Task: estimate the EAM (force field) result for CuAgCo2 (Cm).
Answer: lowest optical-branch frequency at the BZ center (negative for an imaginary mode) 98.49 cm^-1

Q: What does vdW-DF-cx give for AlNb4TiC2 (P-6m2) (remark: doubtful: it includes the strain energy of another functional's geometry)?
A: The E_form is -0.5 eV per atom.

Task: estimate the PBEsol result for MoBaAs2O8 (C2/m).
Answer: E_form -1.8 eV per atom

Task: estimate the RPBE result for a carbon dopant on a nitrogen site (C_N) (site 2 of 4) in α-Si3N4 (P31c) (substituted fraction x = 1/16) (remark: doubtful).
Answer: total spin moment per cell 0.500 μB and highest spin magnetic moment among all atomic sites 0.344 μB

Task: estimate the WC result for Sn3Si (P-4m2).
Answer: volume 31 Å³/atom

Q: What does r²SCAN give for a freestanding sheet of ScGeBiTe4 (R3m) (1-layer) (remark: doubtful: it includes the strain energy of another functional's geometry)?
A: The E_form is -0.6 eV per atom.

Task: estimate the r²SCAN result for the α-GaAgO2(11-20) surface (R-3m) (6.0 Å thick).
Answer: ionization energy 5.5 eV

Q: What does LDA (VWN) give for a freestanding sheet of ZrCl (R-3m) (2 layers thick) (remark: doubtful)?
A: The N(E) within ~0.2 eV of EF is 0.248 states/eV per atom.

Task: estimate the PBEsol result for a barium dopant on a strontium site (Ba_Sr) in Nb3SrO6 (R3m) (substituted fraction x = 1/7).
Answer: substitution energy E_sub 0.1 eV

Q: What does HSE06@PBE give for MgZnSn4O10 (Amm2)?
A: The calculated widest band gap in the vicinity of the Fermi level is 3.136 eV and the calculated energy gap between occupied and unoccupied states is 3.136 eV.

Task: estimate the PBEsol result for V3B2 (P4/mbm).
Answer: N(E) within ~0.4 eV of EF 0.396 states/eV per atom

Task: estimate the AM05 result for MgIn5 (P-62m) (remark: doubtful: it includes the strain energy of another functional's geometry).
Answer: E_form 0.0 eV per atom